Computed values

At the PBEsol (partly with r²SCAN force constants) + T-matrix and Boltzmann transport level, W_Si in zinc-blende carborundum (charge state +2, free-carrier scattering neglected, defect concentration 1 × 10²⁰ cm⁻³, T = 300 K, RTA) (remark: the same calculation in r2SCAN missed its lab check on dopants that give free carriers; the defect's scattering is probably a little low; from a small supercell, whose images affect the defect strongly) shows a phonon frequency (below which 50% of the heat is carried) of 5.0 THz and a phonon mean free path (below which 50% of the heat is carried) of 91 nm.